Computed values

transition-state theory on PBEsol with r2SCAN+rVV10's prefactor run on isolated Au adatom on Cu(110) under 3% biaxial tensile strain (remark: not checked against measurements) finished: hop frequency per pathway in the easiest direction at 25 °C = 480000 s⁻¹, hop frequency per pathway in the easiest direction at 100 °C = 9.6e+06 s⁻¹, hop frequency per pathway in the easiest direction at 250 °C = 2.9e+08 s⁻¹, hop frequency per pathway in the easiest direction at 400 °C = 1.9e+09 s⁻¹